| crystal | symmetry | system | functional | remark | result |
|---|---|---|---|---|---|
| a-SiO$_{2}$ with an OH site density of 4.1 sites/nm² | - | reaction [CH3O3S]* + MoO2Cl2 → Cl* + [CH3O3S]MoO2Cl at a full inhibitor layer of methanesulfonic acid (bound by MeSO3H + OH* → CH3SO3* + H2O; 3.4 per nm²), less one molecule per cell,, lateral cell area 1.45 nm², under 10 Pa of gas | transition-state theory on r2SCAN+rVV10 | not checked against measurements; one patch of a glass that a learned potential made; the slab has a lower form; with estimated vibrations | log10 of the net rate per site in s⁻¹, ignoring competing reactions (250 °C) -8.9; log10 of the net rate per site in s⁻¹, ignoring competing reactions (400 °C) -7.1; log10 of the net rate per site in s⁻¹, ignoring competing reactions (550 °C) -6.0 |
| wurtzite AlN alloyed with Zn and Ti at 8.33% and 8.33% of the cation sites, respectively | - | (0001) growth plane, -1% biaxial strain, one quasi-random Al$_{40}$Zn$_{4}$Ti$_{4}$N$_{48}$ simulation cell, free of domain walls | r2SCAN | not checked against measurements | piezoelectric constant e33 1.45 C/m²; piezoelectric constant e31 -0.63 C/m²; piezoelectric constant e15 -0.32 C/m²; piezoelectric constant e31,f of a clamped film -1.10 C/m² |
| Ni(cyclo[C(CHCH3)CHCHCHCH])(EtCp) adsorbed on Si-terminated NiSi2(111) | - | - | rev-vdW-DF2 | - | shortest bond from adsorbate Ni to surface Si 2.24 Å; shortest bond from adsorbate C to surface Si 2.00 Å; longest C-C bond length within the adsorbate 1.53 Å; longest Ni-C bond length within the adsorbate 2.16 Å; Ni-H bond length within the adsorbate 1.70 Å |
| 3C-SiC | F$\bar{4}$3m | interstitial Sn (Sn$_{i}$) diffusion, path: the lowest for long-range travel, charge +4 | PBEsol | a rival form or path lies close; not checked against measurements | lowest principal value of the saddle's elastic dipole less the ground state's orientation average (positive if it expands the crystal) -8.2 eV; middle principal value of the saddle's elastic dipole less the ground state's orientation average (positive if it expands the crystal) -3.7 eV; highest principal value of the saddle's elastic dipole less the ground state's orientation average (positive if it expands the crystal) 19.6 eV |
| IrAl | Pm$\bar{3}$m | v$_{Al}$ | PBEsol + dilute-defect thermodynamics | the same calculation in r2SCAN missed its lab check on diffusion in compounds; pairs of vacancies form at almost no cost in this crystal | effective (Arrhenius) formation energy at 300 °C (stoichiometric crystal) 0.12 eV; effective (Arrhenius) formation energy at 300 °C (0.2 at.% excess Al) 0.23 eV; effective (Arrhenius) formation energy at 300 °C (0.2 at.% excess Ir) 0.01 eV |
| clean NiAl(110) slab | - | surface Ni atom (bonded to 6 Al and 4 Ni, and to Al of the adsorbate; 0.2 Å below the adsorbate-free surface's top heavy atom) beside intact adsorbed AlMe2(OiPr), adsorbed at an areal density of 1.08/nm² | r2SCAN+rVV10 | - | shortest bond length Ni-Al 2.38 Å; longest bond length Ni-Al 2.53 Å; shortest bond length Ni-Ni 2.78 Å; longest bond length Ni-Ni 2.92 Å; bond length Ni-Al (to the adsorbate) 2.57 Å |
| oxygen-deficient wurtzite ZnO (4.17% of O sites vacant, no charge compensation) | - | unstressed, Zn$_{48}$O$_{46}$ simulation cell, collective (uniform) polarization switching through a layered hexagonal intermediate structure | r2SCAN+rVV10 | this method missed its lab check; real films switch at far lower fields | intrinsic coercive field from the path's steepest slope (forward) 18.7 MV/cm; intrinsic coercive field from the path's steepest slope (backward) 18.6 MV/cm |
| amorphous Al$_{2}$O$_{3}$ with a surface fluorine density of 7.2 nm⁻² | - | C atom (bonded to H and 3 F) of intact adsorbed CHF3, adsorbed at an areal density of 0.90/nm² | r2SCAN ΔSCF on r2SCAN+rVV10 geometries | not checked against measurements; one small patch, and a learned potential made the glass; the surface is metastable, as it has a lower form; less sure, as electrons probably drifted into a level that the hole pulls down | core-level C 1s binding-energy shift (relative to C bonded to H and 3 F in gaseous CHF3) 0.23 eV; final-state (screening) part of the C 1s shift (relative to C bonded to H and 3 F in gaseous CHF3) -1.13 eV |
| gas-phase dissociative ionization e⁻ + Co(CO)2(NO)(CNMe) → Co(CO)2(CNMe) + NO⁺ + 2 e⁻ | - | CNMe: methyl isocyanide | PBE0-D3(BJ)//ωB97X-D3(BJ) | not checked against measurements | thermochemical threshold energy at 0 K 11.43 eV |
| gas-phase reaction Rh(Me-amd)(CO)2 + H2 → RhH(CO)2 + HMe-amd | - | Me-amd: N,N'-dimethylacetamidinato | ωB97M(2)//PBE0-D3(BJ) | not checked against measurements; the saddle lies below the separated products; a lower saddle may have been missed; oxidative addition wasn't searched | activation enthalpy at 298 K (one step, from separated reactants) 78.9 kJ/mol |
| Si2ON2 | Cmc21 | interstitial Mo | r2SCAN | the spin is unsure; a lower state may be missing | unpaired electrons (charge -3) 1; local moment on the Mo atom (charge +3, in its PAW sphere) 2.62 μB; local moment on the Mo atom (charge +2, in its PAW sphere) 3.36 μB; local moment on the Mo atom (charge +1, in its PAW sphere) 4.03 μB; local moment on the Mo atom (charge 0, in its PAW sphere) 1.70 μB; local moment on the Mo atom (charge -1, in its PAW sphere) 0.92 μB |
| gas-phase dissociation ZnHPh⁺ → ZnPh⁺ + H | - | - | ωB97M-V//ωB97X-D3(BJ) | not checked against measurements | dissociation energy at 0 K 1.76 eV |
| CoAl-on-CoAl(110) thermal ALD (Al/Co-terminated starting surface, CoCl$_{2}$ pulse, then AlI$_{3}$ pulse, then H$_{2}$ pulse) | - | doses: 10 Pa for 2 s then 100 Pa for 10 s then 100 Pa for 10 s, with 5 s purges | a mean-field microkinetic model on optB88-vdW//rev-vdW-DF2 (worse than guessing on published processes) | this model missed its lab check; growth from the precursor alone may be false; saturation is unsure, as dense layers rebuild the surface; self-limited growth, off the film's composition | net Al growth per cycle (100 °C) 0.00 atoms/nm²; net Co growth per cycle (100 °C) 0.19 atoms/nm²; net Al growth per cycle (200 °C) 0.00 atoms/nm²; net Co growth per cycle (200 °C) 2.2 atoms/nm²; net Al growth per cycle (300 °C) 0.0062 atoms/nm²; net Co growth per cycle (300 °C) 3.6 atoms/nm² |
| m-ZrO$_{2}$ | - | (H$_{i}$–H$_{i}$) defect complex, charge -1, spin 1/2, about C1 symmetry, nucleus: Zr with 7 O at 2.11 to 2.29 Å and 1 H at 2.40 Å, with the most spin | r2SCAN on HSE06 geometries | hardly checked against measurements for such a metal; this charge is never the stable one; much of the isotropic part may be the PAW potential's error; the isotropic part is numerically unsure by about 3 MHz; the orbital term is left out, and may be large; the isotropic part lacks core polarization; in a test radical the isotropic part was over 25% off the all-electron value | isotropic ⁹¹Zr hyperfine coupling a 54.1 MHz |
| amorphous In-Ga-Zn oxide (In:Ga:Zn = 3:1:1) | - | Zn atom (bonded to 5 O; to 4 O without the defect; 3.63 Å from the defect) at an O vacancy (charge 0; the missing O was bonded to 3 In and 1 Ga; nearest metals Ga at 1.6 Å, In at 1.8 Å, In at 2.4 Å, In at 2.7 Å and In at 3.4 Å) | r2SCAN | not checked against measurements; a learned potential made the glass; with the core hole its sign may differ | initial-state Zn 1s binding-energy shift (relative to its element's mean in the defect-free film) -0.34 eV; initial-state Zn 1s binding-energy shift (relative to the same atom without the defect) -0.22 eV |
| TiSi$_{2}$ | Fddd | interstitial N (N$_{i}$) diffusion, a < b < c, along [010], the fastest diffusion direction | RPBE + harmonic transition-state theory on rescaled r2SCAN geometries and vibrations | not checked against measurements | log10 of the diffusivity in m²/s (100 °C) -17.5; log10 of the diffusivity in m²/s (400 °C) -12.5; log10 of the diffusivity in m²/s (800 °C) -10.1; activation energy of diffusion (Arrhenius slope at 400 °C) 0.83 eV; log10 of the diffusion prefactor D0 in m²/s (400 °C) -6.2 |
| acetic acid adsorbed on hydroxylated monoclinic HfO2(-111), with 2.3 terminal OH, 2.3 bridging OH and 2.3 H2O per nm² | - | molecular adsorbate, areal density 0.76 nm⁻² | r2SCAN+rVV10 | at best metastable, as a reacted form is lower in r2SCAN+rVV10 | net Bader charge on the adsorbate -0.03 e; vacuum level shift on adsorption -0.40 eV |
| SrNiGe | Pnma | r2SCAN structure, axes b < a < c | LAK + Boltzmann transport with a constant mean free path | not checked against measurements | transverse orbital magnetoresistance Δρ/ρ (averaged over three axes, with field times mean free path at 100 T nm) 0.91 %; transverse orbital magnetoresistance Δρ/ρ (averaged over three axes, with field times mean free path at 1000 T nm) 40 %; longitudinal orbital magnetoresistance Δρ/ρ (averaged over three axes, with field times mean free path at 100 T nm) 0.50 %; longitudinal orbital magnetoresistance Δρ/ρ (averaged over three axes, with field times mean free path at 1000 T nm) 18 % |
| intermediate in the aqueous cleavage of the Si-N bond of Si(OH)2-NH in the ring Si(OH)2NH(SiH2NH) (a cluster model of silicon nitride) by OH⁻ | - | 3 further explicit waters, etchant at 1 mol/L, associative path; at this point: adduct | ωB97M-V/SMD//B3LYP-D4 | - | Si-N Wiberg bond order (bond to the leaving group) 0.51; intrinsic atomic orbital charge on the central Si 1.77 e; intrinsic atomic orbital charge on the leaving N -1.18 e |
| wurtzite AlN alloyed with Mg and Sn at 25% and 25% of the cation sites, respectively | - | zero pressure, one Al$_{24}$Mg$_{12}$Sn$_{12}$N$_{48}$ SQS, single-domain state | HSE06 | not checked against measurements | elastic constant C11 298 GPa; elastic constant C12 116 GPa; elastic constant C13 96 GPa; elastic constant C33 280 GPa; elastic constant C44 87 GPa |
| Cu | Fm$\bar{3}$m | Ti_Cu-B_i pair, 108-site supercell, pair separation 4.09 Å, 1 common host neighbor, B coordinated by 6 Cu | r2SCAN | - | change in the relaxation volume on pairing 0.3 Å³; largest displacement of a host atom 0.21 Å; Bader charge of Ti 1.38 e; shortest Ti-Cu distance 2.54 Å; displacement of Ti off the lattice site 0.03 Å; Bader charge of B -0.25 e |
| (001)-oriented monoclinic HfO$_{2}$ on amorphous SiO$_{2}$ | - | O atom (bonded to 1 Si at 1.62 Å and 1 Hf at 1.98 Å with an angle of 139°; bonded to the added Hf; 2.4 Å into the amorphous SiO2 from the interface) at interstitial Hf (charge 0; 1.1 Å into the amorphous SiO2 from the interface) in a stack | HSE06 | one small model of the interface; includes a wider rearrangement of the stack; atoms move off their sites | intrinsic-atomic-orbital (IAO) charge of O (ground state) -0.81 e |
| gaseous TaMeCl3⁻ | - | triplet, anion of: trichloro(methyl)tantalum | ωB97X-D3(BJ) | a ground state's spin is unsure | Hirshfeld charge on the Ta atom 0.33 e; Hirshfeld charge on the methyl ligand -0.29 e; Hirshfeld charge on each Cl atom -0.34 e; Hirshfeld spin population on the Ta atom 1.60; Hirshfeld spin population on the methyl ligand 0.08; Hirshfeld spin population on each Cl atom 0.10 |
| S + Os system (two neutral atoms in free space) | - | lowest state found, impact parameter b = 0, vs. E$_{cm}$ | scalar-relativistic r2SCAN | not checked against measurements | distance of closest approach (at 300 eV) 0.820 Å; distance of closest approach (at 1000 eV) 0.586 Å; distance of closest approach (at 3000 eV) 0.4138 Å |